First-principles data

crystal  symmetry  system  theory  remark  result
quartz (SiO₂)  P3₂21  defect pair of a zirconium substitutional on silicon and a fluorine substitutional on oxygen, ground-state structure at each charge state q  hybrid DFT (HSE06)  not checked against measurements  relaxation volume for q = -1, E_F at the VBM 32.5 Å³; Ω_rel for q = -1 with E_F at the conduction-band minimum 15.7 Å³; strain derivative of the defect formation energy, dE_f/dε, for biaxial tension in the (001) plane, q = -1, E_F at the VBM -128 meV/%; lowest slope of formation energy vs. tensile strain among defect orientations, uniaxial stress along [100], charge -1, Fermi level at the valence band maximum -111 meV/%; formation energy change per unit tensile strain under [100] uniaxial stress, highest value over orientations, q = -1, E_F at the valence band maximum -9 meV/%
ZnSe  -  defect pair of a nitrogen substitutional on selenium and a lithium substitutional on zinc, ground-state structure at each charge state q  DD-r²SCAN  the pair may not be bound; not checked against measurements  relaxation volume for q = -2, E_F at the VBM -25.7 Å³; Ω_rel for q = -2 with E_F at the conduction-band minimum -48.1 Å³; strain derivative of the defect formation energy, dE_f/dε, for biaxial tension in the (001) plane, q = -2, E_F at the VBM 88 meV/%; lowest slope of formation energy vs. tensile strain among defect orientations, uniaxial stress along [110], charge -2, Fermi level at the valence band maximum 39 meV/%; formation energy change per unit tensile strain under [110] uniaxial stress, highest value over orientations, q = -2, E_F at the valence band maximum 50 meV/%
amorphous InGaZnO4 with 6.9 OH per nm²  -  band of the Al-C stretch of CH3 bonded to Al (mixed with the skeletal bend at Al bonded to C and three O; rock of CH3 bonded to Al; one mode per cell) at the reacting site before the step O-AlMe(OiPr)* + H2O → O-Al(OH)(OiPr)* + CH4 (earlier: AlMe2(OiPr) monomer binds at O-H and loses Me as CH4), 1.2 nm² cell  rev-vdW-DF2  not checked against measurements; one small patch, and a learned potential made the glass  IR band intensity per simulation cell (electric field along the surface normal) 12 km/mol
Si3N4 on Si(001)  -  Si atom (bonded to 1 F at 1.65 Å, 1 N at 1.76 Å and 2 Si at 2.35 to 2.42 Å; bonded to the added F; 1.1 Å into the Si from the interface) at an N vacancy with added 2 F (charge +1; 0.2 Å into the Si from the interface) in a stack  PBEsol ΔSCF on HSE06 geometries  atoms' shifts narrowly missed their lab check; one small model of the interface; the frozen core made Si's shifts 12% too large in test molecules  BE(Si 2p) − mean BE(Si 2p inside defect-free Si) 2.05 eV; initial-state term of the Si 2p XPS chemical shift, measured from the mean peak position within the Si layer of the defect-free model 1.60 eV; contribution of final-state effects to ΔE_B(Si 2p), measured from the mean E_B inside the Si without the defect 0.45 eV
the aqueous cleavage of the B-O bond of B(OH)2-OSi(OH)3 (a cluster model of borosilicate glass) by acid hydrolysis with H3O⁺  -  6 further explicit waters, etchant at 1 mol/L, associative path  ωB97M-V/SMD//B3LYP-D4  this method missed its lab check; the change with temperature is unreliable; probably too high, as the hydronium must stay beside the bond  Gibbs free energy barrier at 80 °C (largest rise from the reactants or any preceding minimum) 64.9 kJ mol⁻¹; per-bond log10 TST rate (rate in s⁻¹) for 1 M etchant at T = 80 °C 3.3; Gibbs free energy barrier at 160 °C (largest rise from the reactants or any preceding minimum) 82.1 kJ mol⁻¹; per-bond log10 TST rate (rate in s⁻¹) for 1 M etchant at T = 160 °C 3.1
alpha-Al₂O₃  -  defect pair of a nitrogen substitutional on oxygen and a chlorine substitutional on oxygen, ground-state structure at each charge state q  hybrid DFT (HSE06)  the supercell may bias an open shell's anisotropy; its two charges lie on unlike sites or axes; not checked against measurements  ε(+1/0) − E_VBM at ΔV/V = -1.5% (hydrostatic) 2.640 eV; ε(+1/0) − E_VBM at ΔV/V = +1.5% (hydrostatic) 2.627 eV; defect level E(+1/0) − E_v, (001) biaxial strain of -2% 2.596 eV; defect level E(+1/0) − E_v, (001) biaxial strain of +2% 2.472 eV; (+1/0) charge transition level above the VBM at -1% strain under uniaxial stress along [100], most favorable defect orientation 2.623 eV; (+1/0) charge transition level above the VBM at +1% strain under uniaxial stress along [100], most favorable defect orientation 2.595 eV
wurtzite BeO  -  lanthanum substitutional on beryllium, charge +1, defect conc. 1E20 cm-3, w/o free-carrier scattering  PBEsol (partly with r²SCAN force constants) + T-matrix and Boltzmann transport  the same calculation in r2SCAN missed its lab check on dopants that give free carriers; the defect's scattering is probably a little low  κ_L (⊥ c, 300 K) 115 W/(m·K); c-axis lattice thermal conductivity κ_L at 300 K 128 W/(m·K)
H⁺ release from [Co(C₆H₅N₃)(H₂O)₅]³⁺ to form [Co(C₆H₅N₃)(OH)(H₂O)₄]²⁺ in aqueous solution  -  ligand, in any protonation state: benzotriazole  PBE0-D3(BJ)/SMD//B3LYP-D4 with no outer waters and a literature proton hydration energy  the same calculation in ωB97M-V/SMD missed its lab check; the method's mean absolute error on like measurements is 4.1 log units  acid ionization constant (pK_a) at 25 °C -2.3
gas-phase oxidative-addition pathway from PtCl₂(CO)₂ + SiHCl₃ to PtH(SiCl₃)Cl₂(CO)₂  -  -  transition-state theory with Eckart tunneling on CCSD(T)//ωB97X-D3(BJ)  the same calculation in ωB97M-V missed its lab check on rates; may be far slower at low pressure; its basis overbinds saddles with such heavy atoms, so the barrier is probably too low  log10 k_HPL at 100 °C (k in cm³/molecule/s) -30.1; log10 k_HPL at 200 °C (k in cm³/molecule/s) -26.9; log10 k_HPL at 300 °C (k in cm³/molecule/s) -24.7; log10 k_HPL at 400 °C (k in cm³/molecule/s) -23.3
amorphous In-Ga-Zn oxide (In:Ga:Zn = 1:1:2)  -  O atom (of those within 4 Å) whose 1s level changes most at an O vacancy holding two H (charge 0)  r²SCAN ΔSCF  not checked against measurements; a learned potential made the glass; some sites include a lasting rearrangement of the glass  O 1s core-level shift (CLS) averaged over 8 sites and referenced to the mean O binding energy in the defect-free film -0.10 eV; minimum ΔE_B(O 1s) over 8 sites, referenced to the mean for O in the defect-free film -0.81 eV; O 1s chemical shift with respect to the average O 1s binding energy in the defect-free film, highest of 8 sites 0.31 eV; 1-standard-deviation spread of the O 1s XPS chemical shift over 8 sites 0.45 eV
4H-SiC  P63mc  S on C's site next to Ti on Si's site, 4H polytype, charge 0, spin 1, on the quasi-cubic site of C and the quasi-cubic site of Si, about C3v symmetry, nucleus: S with 3 Si at 2.16 to 2.17 Å and 1 Ti at 2.31 Å, part of the defect, 2.31 Å from the atom with the most spin  hybrid DFT (HSE06)  the isotropic part lacks core polarization  smallest-magnitude principal value of the ³³S hyperfine tensor -13.5 MHz; ³³S principal hyperfine coupling constant of intermediate magnitude -13.5 MHz; ³³S A-tensor eigenvalue with the largest absolute value -13.6 MHz
V_N carrying 2 extra H atoms near the Al₂O₃/GaN(0001) heterointerface  -  1.5 Å deep in GaN, interface 1, Ga-face (0001) GaN/Al₂O₃  HISS  one site in one model; shallow levels aren't counted; the passivant doesn't stay bonded at the defect; the defect moves or rebonds away from this site; includes a wider rearrangement of the stack; its depth differs with its charge  equilibrium charge state with E_F = E_VBM of GaN 5 e; favored charge state under n-type-limit conditions, E_F = E_C of GaN -1 e
In-Ga-Zn oxide (amorphous, 4:2:3 metal atomic ratio)  -  Ga atom (bonded to 4 O; 3.21 Å from the defect) at an O vacancy holding one H (charge -1; as H on metal; the missing O was bonded to 1 In, 1 Ga and 2 Zn; nearest metals Ga at 1.7 Å, Zn at 1.9 Å, Zn at 1.9 Å, In at 2.6 Å and Ga at 3.2 Å)  DFT (r2SCAN)  such values missed their lab check; a learned potential made the glass; metals trap two of the electrons, and in HSE06 such forms are almost never as stable as charge +1; the sign means little, as η is near 1  gallium-71 quadrupolar coupling C_Q 17.2 MHz; quadrupolar asymmetry parameter η_Q 0.95
SiH₂Cl on Si-terminated TaSi₂(10-12) with 7.9 Br atoms per nm² preadsorbed  -  1.53 nm² surface supercell  r²SCAN+rVV10//rev-vdW-DF2  the same calculation in rev-vdW-DF2 missed its lab check on clean surfaces; the surface itself rearranges; the layer rearranges into a higher form than its reference, and a lower one may exist; an adsorbed state may be short-lived; the layer has a lower arrangement that the search missed; may include a further rebuilding of the surface  formation energy w.r.t. SiH₄(g) + HCl(g) + H₂(g) -0.63 eV; ΔΔE_ads vs. clean surface (positive = weaker binding) 1.23 eV
single interstitial Co atom in a-Hf₂Si₂O₅N₂  -  charge q = -1, E_F − E_VBM = E_g/2, mean of the per-cell minimum-energy sites  r²SCAN+rVV10 on r²SCAN geometries  not checked against measurements; a learned potential made the glass  solution energy with bulk cobalt as the reference state 2.59 eV; solution energy with a gas-phase Co atom as reference -2.31 eV
hydroxylated hexagonal La₂O₃(0001) with a surface OH concentration of 10.0 × 10¹⁴ cm⁻²  -  surface O atom (bonded to 3 La, and to Mo of the adsorbate; 0.3 Å below the adsorbate-free surface's top heavy atom) beside intact adsorbed MoF6, 0.83 nm⁻² coverage  r²SCAN on r²SCAN+rVV10 geometries  one of several forms of this termination; the surface is metastable, as it has a lower form; a bond of the surface opens  initial-state Bader charge of O (no core hole) -0.98 e